Calculated properties

r²SCAN gives substitutional platinum on the indium site (Pt$_\text{In}$) in Al$_{3}$InP$_{4}$ (P$\bar{4}$3m) (ordered alloy) (remark: this charge state isn't settled) a distance between Pt and its nearest neighbor P in the +1 charge state of 2.34 angstrom, a Pt off-site displacement, q = +1 of 0.13 angstrom, a distance between Pt and its nearest neighbor P in the 0 charge state of 2.38 angstrom, a Pt off-site displacement, q = 0 of 0.00 angstrom, a distance between Pt and its nearest neighbor P in the -1 charge state of 2.36 angstrom and a Pt off-site displacement, q = -1 of 0.15 angstrom.